First-principles data

Calculations on the (201) facet of monoclinic CaSnI4 [#12] with r2SCAN yield a surface energy of 0.1 J/m2.
With r2SCAN+DMFT at 600 K with a fixed double counting, we obtain for orthorhombic Mn3Ni5 [#65] a resistivity's change with a tenth of the assumed scattering rate of 8 %, a paramagnet's power factor at 600 K by DMFT of 3.7 μW/(cm K²) and a paramagnet's electronic thermal conductivity at 600 K by DMFT of 13.9 W/(m K).